Calculations on the first intermediate in the aqueous cleavage of the Si-N bond of Si(NH2)2(OH)-N(SiH3)2 (a cluster model of silicon nitride) by two HF (3 further explicit waters, etchant at 1 mol/L, its parts already together, associative path; at this point: adduct) with ωB97M-V/SMD//B3LYP-D4 yield a Si–N(leaving group) Wiberg bond index of 0.67, an intrinsic atomic orbital partial charge on the central silicon atom of 1.81 e, an IAO charge on the leaving N of -1.34 e and a Si-F Wiberg bond order (new bond) of 0.50.
Calculations on the third TS of the Si-N hydrolysis of Si(NH2)2(OH)-NHSiH3 (Si3N4 cluster model) in water (2 further explicit waters, in pure water, associative path; at this point: H transfer) with ωB97M-V/SMD//B3LYP-D4 yield a Si–N(leaving group) Wiberg bond index of 0.39, an intrinsic atomic orbital partial charge on the central silicon atom of 1.77 e and an IAO charge on the leaving N of -0.93 e.
Calculations on the third saddle point along the H3PO4-promoted aqueous hydrolysis of the Si-N bond of SiF3-NHBH2 (cluster model for SiBN) (3 further explicit waters, etchant at 1 mol/L, associative path; at this point: H transfer) with ωB97M-V/SMD//B3LYP-D4 yield a Si–N(leaving group) Wiberg bond index of 0.55, an intrinsic atomic orbital partial charge on the central silicon atom of 2.00 e and an IAO charge on the leaving N of -0.92 e.
With ωB97M-V/SMD//B3LYP-D4, we obtain for the second intermediate in the aqueous cleavage of the Si-N bond of Si(OH)2F-NHSiH3 (a cluster model of silicon nitride) by HF2⁻ with NH4⁺ (3 further explicit waters, etchant at 1 mol/L, its parts already together, associative path; at this point: adduct) a Si–N(leaving group) Wiberg bond index of 0.43, an intrinsic atomic orbital partial charge on the central silicon atom of 1.95 e and an IAO charge on the leaving N of -0.96 e.